WC predicts that MnFe₇Pt₃Ni₃ (P4mm) (remark: doubtful: it includes the strain energy of another functional's geometry) has a ΔEf of -0.1 eV per atom.